DFT results

## adsorbate-free cubic-phase TaN(100) with structural distortion, surface Ta atom (bonded to 5 N, and to N of the adsorbate; 0.6 Å below the adsorbate-free surface's top heavy atom; one of 2 alike) beside intact adsorbed SiMe2(NMe2)2, at a coverage of 0.65/nm²
PBEsol ΔSCF on r²SCAN+rVV10 geometries results
remark: its lab check passed, but had no case like this; the thin slab distorts; the surface is metastable, as it has a lower form; partly dissociated, with a bond stretched by over 18%; the slab is probably too thin, so it may be 0.4 eV off
Ta 4f7/2 binding energy shift relative to the substrate peak: -0.24 eV